Computed values

HSE06 on r²SCAN+rVV10 geometries gives an unsupported 2-cation-layer (111) slab cleaved from ferroelectric o-HfO2 (Pca21) (polar axis along c, clean surfaces) (remark: not checked against measurements; includes the effect of the field from its faces' net charge) an excess energy per surface area (mean of both faces, relative to the crystal) of 1.225 J/m² and an energy relative to the bulk monoclinic (P21/c) phase of 930.8 meV per cation.
PBEsol on r²SCAN+rVV10 geometries gives a T-phase (P42/nmc) ZrO2 (100) film with 4 layers of metal ions and vacuum on both sides (hkl relative to a 3.6 Å × 3.6 Å × 5.2 Å cell, unpassivated) (remark: not checked against measurements; the film left that phase as it relaxed, and what it became depends on the search) an excess energy per surface area (mean of both faces, relative to the crystal) of 1.092 J/m², an energy relative to the bulk monoclinic (P21/c) phase of 716.3 meV per cation and a magnitude of the difference between its faces' vacuum levels of 0.00 eV.